- bare Rh(111), surface Rh atom (bonded to 2 H and 9 Rh; 0.1 Å above the adsorbate-free surface's top heavy atom; one of 2 alike) beside reacted Si2H6 (split into H2Si2 (on Rh) and 4 × H (on Rh)), coverage 1.01 per nm²: r2SCAN+rVV10 (remark: other products may be lower) r(Rh-H) 1.86 Å, shortest Rh-Rh bond distance 2.64 Å, longest Rh–Rh bond 2.73 Å